Calculated properties

Task: estimate the binary-encounter-Bethe (BEB) theory on G0W0 levels//ωB97X-D3(BJ) result for gaseous AlF3 (name: aluminium trifluoride) (remark: not checked against measurements).
Answer: total electron-impact ionization cross section at 500 eV 3.39 Å² and total electron-impact ionization cross section at 1000 eV 2.15 Å²